First-principles data

## Y6RuO12 (space group R-3), (0001) face, 3 O termination above 3 O and 3 Y
r2SCAN results
specific surface energy: 0.8 J/m^2

## Al2(CN2)3 (space group R-3c), (01-12) face, N termination above C
r2SCAN results
specific surface energy: 0.5 J/m^2

## Rh2TiAl (space group I4/mmm), (101) face, half a layer of Ti termination above Rh
r2SCAN results
specific surface energy: 2.5 J/m^2

## Nb5B6 (space group Cmmm), (021) face, half a layer of Nb termination above Nb, Nb and B
r2SCAN results
specific surface energy: 4.0 J/m^2

## Y3TaO7 (space group Cmcm), (011) face, O termination above 2 O
r2SCAN results
specific surface energy: 1.0 J/m^2

## NiNb3S6 (space group P6_322), (0001) face, half a layer of Ni termination above 3 S
r2SCAN results
specific surface energy: 0.5 J/m^2

## Fe3Ni2 (space group Immm), (011) face, half a layer of Fe termination above Fe and Ni
r2SCAN results
specific surface energy: 2.6 J/m^2

## Tm6ReO12 (space group R-3), (21-34) face, O (out of Tm6ReO12) termination above Tm6ReO11 (out of Tm6ReO12) and Tm6ReO12
r2SCAN results
specific surface energy: 1.4 J/m^2

## La2MgIrO6 (space group P21/c), (010) surface, ending in half a plane of O over half a plane of O, La, O, MgIr, O, La and 2 O
r2SCAN results
specific surface energy: 1.6 J/m^2

## GeAs4Se7 (space group P-3m1), (10-14) face, Se termination above Se and GeAs4Se3
r2SCAN+rVV10 results
specific surface energy: 0.3 J/m^2

## D019 WCo3, (10-11) face, WCo termination above 2 Co
r2SCAN results
specific surface energy: 3.2 J/m^2

## Ta6Zn7 (space group R-3m), (10-11) face, half a layer of Zn termination above 2 Zn
r2SCAN results
specific surface energy: 2.4 J/m^2